With PBE, we obtain for neutral antisite nitrogen on the arsenic sublattice (next to 4 In) in GaIn2NAs2 (#156) (cell size N_atoms = 24) a mean outward shift of the defect site's first shell of neighbours of -0.327 Å and a largest shift of a host atom of 0.343 Å.
With PBEsol, we obtain for a neutral O vacancy (next to 6 Mg) in Mg3Zn2O5 (R-3m) (40-atom cell) a mean outward shift of the defect site's first shell of neighbours of 0.017 Å and a largest shift of a host atom of 0.018 Å.
With PBEsol, we obtain for a neutral O vacancy in O3-NaRhO2 (R-3m) (28-atom cell) a mean outward shift of the defect site's first shell of neighbours of -0.082 Å and a largest shift of a host atom of 0.091 Å.
With r2SCAN, we obtain for a neutral sulfur vacancy in MnRb2S2 (#72) (cell size N_atoms = 30) (remark: not the ground state) a mean outward shift of the defect site's first shell of neighbours of -0.149 Å and a largest shift of a host atom of 0.161 Å.
With rev-vdW-DF2, we obtain for a neutral selenium vacancy (next to 3 Sb) in GeSb2Se2Te2 (#160) (cell size N_atoms = 28) a mean outward shift of the defect site's first shell of neighbours of -0.070 Å and a largest shift of a host atom of 0.152 Å.
Calculations on a neutral cadmium vacancy in ZnCdMgTe3 (#156) (cell size N_atoms = 24) with PBE yield a mean outward shift of the defect site's first shell of neighbours of -0.220 Å and a largest shift of a host atom of 0.247 Å.
Calculations on a neutral phosphorus vacancy (next to 3 Al and 1 In) in CuPt-ordered AlInP2 (#160) (cell size N_atoms = 28) with PBE yield a mean outward shift of the defect site's first shell of neighbours of -0.086 Å and a largest shift of a host atom of 0.887 Å.
Calculations on a neutral selenium vacancy in GeSe2 (#164) (cell size N_atoms = 27) with rev-vdW-DF2 yield a mean outward shift of the defect site's first shell of neighbours of 0.254 Å and a largest shift of a host atom of 0.254 Å.
With PBE, we obtain for a neutral Ti vacancy (site 2 of 2) in Ti2NbTa2C5 (Cm) (30-atom cell) a mean outward shift of the defect site's first shell of neighbours of 0.065 Å and a largest shift of a host atom of 0.088 Å.
Calculations on a neutral strontium vacancy in Ti3Sr2BaO9 (#164) (cell size N_atoms = 30) with r2SCAN yield a mean outward shift of the defect site's first shell of neighbours of 0.035 Å and a largest shift of a host atom of 0.139 Å.
Calculations on a neutral Ba vacancy in BaPd2As2 (P2/m) (30-atom cell) with PBEsol yield a mean outward shift of the defect site's first shell of neighbours of -0.013 Å and a largest shift of a host atom of 0.079 Å.
Calculations on a neutral zirconium vacancy in Zr2HfCN2 (#164) (cell size N_atoms = 24) with PBEsol yield a mean outward shift of the defect site's first shell of neighbours of 0.089 Å and a largest shift of a host atom of 0.109 Å.
Calculations on a neutral selenium vacancy in ZnCdSSe (#156) (cell size N_atoms = 36) with PBEsol yield a mean outward shift of the defect site's first shell of neighbours of -0.223 Å and a largest shift of a host atom of 1.159 Å.
Calculations on a neutral silicon vacancy (site 1 of 6) in TaTi3Si8 (#8) (cell size N_atoms = 24) with PBEsol yield a mean outward shift of the defect site's first shell of neighbours of -0.044 Å and a largest shift of a host atom of 0.291 Å.
With PBE, we obtain for a neutral oxygen vacancy (site 2 of 2) in AlGaO3 (#155) (cell size N_atoms = 40) a mean outward shift of the defect site's first shell of neighbours of -0.096 Å and a largest shift of a host atom of 0.339 Å.
With PBE, we obtain for neutral antisite gallium on the arsenic sublattice (site 1 of 2) in Ga3PAs2 (#156) (+0.5% biaxial strain in the (0001) plane (cubic {111}), 24-atom supercell) a mean outward shift of the defect site's first shell of neighbours of 0.018 Å and a largest shift of a host atom of 0.053 Å.
With PBE, we obtain for neutral antisite tellurium on the selenium sublattice in CdPbSeTe (#160) (biaxial ε∥ = -0.5% on (0001), 28 atoms/cell) a mean outward shift of the defect site's first shell of neighbours of 0.101 Å and a largest shift of a host atom of 0.116 Å.
Calculations on neutral antisite carbon on the silicon sublattice in NbSiC2 (#186) (cell size N_atoms = 32) with LDA yield a mean outward shift of the defect site's first shell of neighbours of -0.235 Å and a largest shift of a host atom of 0.360 Å.
With LDA, we obtain for neutral antisite boron on the phosphorus sublattice in wurtzite BP (#186) (cell size N_atoms = 36) a mean outward shift of the defect site's first shell of neighbours of -0.133 Å and a largest shift of a host atom of 0.141 Å.
Calculations on neutral antisite germanium on the silicon sublattice in SiGe (#194) (cell size N_atoms = 32) with PBEsol yield a mean outward shift of the defect site's first shell of neighbours of 0.034 Å and a largest shift of a host atom of 0.043 Å.
Calculations on a neutral germanium vacancy (site 1 of 2) in GeSiO4 (#9) (cell size N_atoms = 24) with PBE yield a mean outward shift of the defect site's first shell of neighbours of -0.266 Å and a largest shift of a host atom of 0.576 Å.
With PBEsol, we obtain for a neutral tantalum vacancy (site 1 of 2) in Ta2ScLuO8 (#3) (cell size N_atoms = 24) a mean outward shift of the defect site's first shell of neighbours of 0.283 Å and a largest shift of a host atom of 0.563 Å.
With PBE, we obtain for a neutral oxygen vacancy (site 5 of 8) in SiO2 (#1) (cell size N_atoms = 24) a mean outward shift of the defect site's first shell of neighbours of -0.275 Å and a largest shift of a host atom of 0.298 Å.
Calculations on a neutral Ga vacancy in Ti2GaC MAX phase (P63/mmc) (32-atom cell) with PBEsol yield a mean outward shift of the defect site's first shell of neighbours of 0.002 Å and a largest shift of a host atom of 0.038 Å.
Calculations on a neutral oxygen vacancy (site 1 of 4) in Zn3MgO4 (#6) (cell size N_atoms = 32) with PBEsol yield a mean outward shift of the defect site's first shell of neighbours of -0.214 Å and a largest shift of a host atom of 0.250 Å.
With r2SCAN, we obtain for a neutral lutetium vacancy in CdLu2S4 thiospinel (cell size N_atoms = 28) a mean outward shift of the defect site's first shell of neighbours of 0.114 Å and a largest shift of a host atom of 0.223 Å.
Calculations on neutral antisite silicon on the germanium sublattice (next to 4 Ge) in Ge3Si (#12) (biaxial ε∥ = +1% on (11-20), 32 atoms/cell) with LDA yield a mean outward shift of the defect site's first shell of neighbours of -0.033 Å and a largest shift of a host atom of 0.043 Å.
Calculations on neutral antisite iridium on the platinum sublattice in NiPtIr2Si4 (#6) (cell size N_atoms = 32) with PBE yield a mean outward shift of the defect site's first shell of neighbours of -0.018 Å and a largest shift of a host atom of 0.064 Å.
With PBE, we obtain for neutral antisite scandium on the iron sublattice (3-fold site) in Fe2BiScO6 (#146) (cell size N_atoms = 40) a mean outward shift of the defect site's first shell of neighbours of 0.079 Å and a largest shift of a host atom of 0.083 Å.
With PBEsol, we obtain for a neutral oxygen vacancy (site 8 of 8) in Al4ZnCdO8 (#8) (cell size N_atoms = 28) a mean outward shift of the defect site's first shell of neighbours of -0.101 Å and a largest shift of a host atom of 0.457 Å.
With r2SCAN, we obtain for a neutral Pb vacancy in Au2Pb (Fd-3m) (24-atom cell) a mean outward shift of the defect site's first shell of neighbours of -0.080 Å and a largest shift of a host atom of 0.531 Å.
With PBEsol, we obtain for a neutral oxygen vacancy (next to 2 Ti and 1 V) in VTiO4 (#113) (cell size N_atoms = 24) a mean outward shift of the defect site's first shell of neighbours of 0.302 Å and a largest shift of a host atom of 0.372 Å.